O vacancy near the interface of amorphous SiO2 on rutile SnO2(101), 1.9 Å into the rutile SnO2 from interface 1, total charge 0, reaction: the O vacancy + H2 → 2 H on its cations | HSE (remark: one path at one site in one model; the H2 is bound to the site; not checked against measurements) | energy of the initial state relative to the neutral site alone and H2 in the gas: 1.34 eV | energy of the transition state relative to the neutral site alone and H2 in the gas: 1.50 eV | energy of the final state relative to the neutral site alone and H2 in the gas: -0.01 eV
regular Si-N bond near the interface of nitrided SiO2 on Si0.75Ge0.25(110) strained to Si, 0.2 Å into the amorphous SiO2 from interface 1, total charge 0, reaction: Si-N + H2 → Si-H + H-N | r²SCAN (remark: one path at one site in one model; may include a change elsewhere in the stack; not checked against measurements) | energy of the initial state relative to the neutral site alone and H2 in the gas: 1.15 eV | energy of the transition state relative to the neutral site alone and H2 in the gas: 2.16 eV | energy of the final state relative to the neutral site alone and H2 in the gas: 0.31 eV
an O vacancy near the interface of orthorhombic HfO2(100) on amorphous SiO2, 1.8 Å into the orthorhombic HfO2 from interface 1, total charge 0, reaction: the O vacancy + H2 → 2 H on its cations | r²SCAN (remark: one path at one site in one model; an end point may not be fully relaxed; not checked against measurements) | energy of the initial state relative to the neutral site alone and H2 in the gas: 0.07 eV
O monovacancy near the interface of Al2O3-capped, As-terminated In0.5Ga0.5As(001), 5.2 Å into the amorphous Al2O3 from interface 1, the upper As-terminated (001) face of In0.5Ga0.5As against Al2O3, total charge 0, reaction: the O vacancy + H2 → 2 H on its cations | r2SCAN+rVV10 (remark: one path at one site in one model; not checked against measurements) | energy of the initial state relative to the neutral site alone and H2 in the gas: 0.42 eV | energy of the transition state relative to the neutral site alone and H2 in the gas: 0.84 eV | energy of the final state relative to the neutral site alone and H2 in the gas: -0.99 eV